Calculations on an O atom (bonded to 1 In and 2 Ga; 3.69 Å from the defect) at interstitial H (charge +1; as a hydroxyl; nearest metals Ga at 2.4 Å, Ga at 2.7 Å, Ga at 2.7 Å, Ga at 3.4 Å and In at 3.5 Å) in a-InGaZnO (In:Ga:Zn = 2:3:1) with LAK on r2SCAN geometries (remark: such values missed their lab check; a learned potential made the glass; the sign means little, as η is near 1) yield a C_Q(¹⁷O) of -4.00 MHz.

With RPBE//rev-vdW-DF2, we obtain for the reaction TaH3Cp2(g) + 4 SiH3Cl(g) → TaSi2(s) + 2 CpH(g) + 2 SiH2Cl2(g) + 9/2 H2(g) (remark: this method missed its lab check, putting depositions too far uphill) a ΔE$_{rxn}$ (electronic) of -0.79 eV, a reaction free energy at 200 °C with each gas at 1 bar of -2.85 eV, a reaction free energy at 300 °C with each gas at 1 bar of -3.26 eV and a reaction free energy at 400 °C with each gas at 1 bar of -3.68 eV.

Calculations on the reaction of Ta(CH$_{3}$O)$_{2}$(NH$_{2}$)$_{3}$ with NH$_{3}$ to form Ta(CH$_{3}$O)(NH$_{2}$)$_{4}$ and CH$_{3}$OH in the gas phase with PBE0-D3(BJ)//ωB97X-D3(BJ) (remark: the same calculation in ωB97M-V missed its lab check on transition metals' reaction enthalpies) yield a reaction enthalpy ΔH$_{r}$ (298 K) of 82.2 kJ mol⁻¹.

With r2SCAN on HSE06 geometries, we obtain for a pair made of a hydrogen interstitial and aluminum-site gallium in alpha-Al$_{2}$O$_{3}$ (charge 0, spin 1/2, about C3 symmetry, nucleus: Al with 6 O at 1.89 to 1.96 Å and 1 H at 1.96 Å, 1.96 Å from the atom with the most spin) (remark: this charge is never the stable one) a ²⁷Al quadrupolar coupling constant of 0.60 MHz and an integrated spin magnetization in the atom's Voronoi volume of -0.001 electrons.

Calculations on a bilayer of GaSe-type GaInS2 (S-In-Ga-S from the bottom) on ZrS2 sliding from AbC AbbA to AbC BccB stacking (sites lettered from the bottom, anions in capitals, strained to a common lattice) with r2SCAN+rVV10 (remark: not checked against measurements) yield an interlayer binding energy (in AbC AbbA stacking) of 16.07 meV/Å², a sliding barrier out of AbC AbbA stacking of 17.92 meV per unit cell, an interlayer sliding barrier per unit area leaving AbC AbbA stacking of 1.517 meV/Å² and a sliding energy barrier per cell from AbC BccB stacking of 8.86 meV per unit cell.

With r2SCAN, we obtain for the 12 O atoms (those within 4 Å of the defect) at an O vacancy (charge 0; the missing O was bonded to 1 Ga and 3 Zn; nearest metals Ga at 1.6 Å, Zn at 1.7 Å, Zn at 1.8 Å, Zn at 2.7 Å and Zn at 3.0 Å) in amorphous In-Ga-Zn oxide (In:Ga:Zn = 1:3:6) (remark: not checked against measurements; a learned potential made the glass) a mean O 1s ΔBE (initial state, same atoms, defective minus defect-free) of -0.04 eV.

Calculations on the recoil ejection of H2O from the surface of hydroxylated monoclinic ZrO2(-111), with 2.3 terminal OH, 2.3 bridging OH and 2.3 H2O per nm² (outward momentum normal to the surface imparted to the entire H$_{2}$O moiety, attached via 1 O–Zr bond with its O lying 0.23 Å beneath the topmost atom, 1.33 nm² simulation cell, 0 K) with r2SCAN (remark: on a coarse k-mesh that may miss the band edges) yield a calculated energy gap of the slab prior to the recoil event of 4.48 eV.

Calculations on *HCOOH → *COOH + *H on Mo(321) predosed with chlorine to 7.2 atoms nm⁻² (cell cross-section 1.11 nm^2) with rev-vdW-DF2 (remark: not checked against measurements; the layer rearranges into a higher form than its reference, and a lower one may exist) yield a Δ$_{r}$E for separately adsorbed species of -0.56 eV.

Calculations on the reaction Hf(CH3)2Cp2* → Hf(CH3)2(Cp)* + (Cp)* on Si-terminated HfSi(210) (axes b < c < a) with optB88-vdW//rev-vdW-DF2 (remark: the same calculation in rev-vdW-DF2 missed its lab check; DFT didn't follow the whole path) yield a forward activation barrier from the adsorbed reactant of 1.18 eV and an apparent activation barrier, referenced to the gas-phase reactant of -0.18 eV.

With HISS, we obtain for a Si dangling bond (backed by three O) with added CH3 near the interface of SiO2 on Si0.75Ge0.25(110) strained to Si (4.3 Å into the a-SiO$_{2}$ from interface 2) (remark: one site in one model; the site was built around H, so may be tight; a lower structure may be missing; not checked against measurements) a passivation reaction energy (negative if exothermic) exchanging atoms with graphite and H2 molecules (Fermi level at mid-gap of Si0.75Ge0.25) of -2.83 eV and a ΔE$_{pass}$ for CH$_{4}$ → 1/2 H$_{2}$ passivation (exothermic < 0), E$_{F}$ at midgap of Si$_{0.75}$Ge$_{0.25}$ of -1.38 eV.

With DD-r2SCAN, we obtain for Ca on Ga's site next to a vacancy of O in beta-Ga2O3 (C2/m) (on the Ga site with 4 O neighbours at a mean 1.84 Å and the O site with 3 Ga neighbours at a mean 1.91 Å, net spin 2 μB at charge +3 and 1 μB at charge +2) (remark: the host also self-traps holes; such barriers missed their lab check, and real ones can be far lower) a classical activation energy for hole capture at charge +2, from the CC diagram of 0.01 eV and a Marcus barrier for hole capture in charge state +2 of 0.02 eV.

Calculations on a Cl atom (bonded to Zn of the surface) of reacted Si2Cl6 (split into Cl5Si2 (on O) and Cl (on Zn)) on hydroxyl-terminated wurtzite ZnO(0001) with bridging OH at a surface density of 5.6 nm⁻² (areal coverage of 0.92 per square nanometer) with HSE06 ΔSCF on r2SCAN+rVV10 geometries (remark: its lab check passed, but had no case like this; the slab has an unscreened polarization field; the slab's own field lowers the top's lines by roughly 0.2 eV against the substrate's; other products may be lower) yield a Cl 2p3/2 core-level binding energy (CLBE, from the surface's pre-adsorption vacuum level, aligned to one measured peak) of 201.45 eV.